[DFT (PBEsol)] Sc3InAl2N6 in P-3m1: energy of formation = -1.4 eV per atom